With PBE, we obtain for SnPSe₃ (P2₁/c) (under uniaxial strain of -3% in the [100] direction) a strain energy of 3.168 meV atom⁻¹ and an axial stress under uniaxial loading (tensile positive) of -1.222 GPa.
With PET-MAD-S 1.6+D3(BJ) (machine-learned potential), we obtain for ordered GaSe₀.₅S₀.₅ (P6₃mc) (-1.5% biaxial (0001) strain at constant perpendicular cell length) a strain energy of 4.696 meV atom⁻¹ and a mean in-plane normal stress in the tension-positive convention of -2.276 GPa.
Calculations on C54 TiSi₂ ((001) plane strained biaxially by -1%) with MACE-MPA-0 (machine-learned potential) yield a strain energy of 2.387 meV atom⁻¹ and a mean in-plane normal stress in the tension-positive convention of -2.798 GPa.
With PET-OMat-S (machine-learned potential), we obtain for Sn5GeSi4 (Imm2) (-1% biaxial strain in the (001) plane) a strain energy of 1.637 meV atom⁻¹ and a mean in-plane normal stress in the tension-positive convention of -0.930 GPa.
With GFN1-xTB (tight binding), we obtain for ordered Hf₀.₂Ti₀.₈N (I4/m) (ε = -2.4% along [100], all other strain components zero) a strain energy of 6.251 meV atom⁻¹ and an axial stress under uniaxial loading (tensile positive) of -9.957 GPa.
Calculations on ordered ZnS₀.₅Se₀.₅ (P3m1) (under uniaxial strain of -0.75% in the [0001] direction) with PBE yield a strain energy of 0.545 meV atom⁻¹ and an axial stress under uniaxial loading (tensile positive) of -0.832 GPa.
With PET-OMat-S (machine-learned potential), we obtain for ordered SnGe₀.₅Si₁.₅N₄ (C2) ((001) plane strained biaxially by -1.6%) a strain energy of 7.691 meV atom⁻¹ and a mean in-plane normal stress in the tension-positive convention of -6.645 GPa.
With PBEsol, we obtain for CsW₃Cl₉ (P3̄) ((0001) plane strained biaxially by +1.6%) a strain energy of 0.394 meV atom⁻¹ and a mean in-plane normal stress in the tension-positive convention of 0.249 GPa.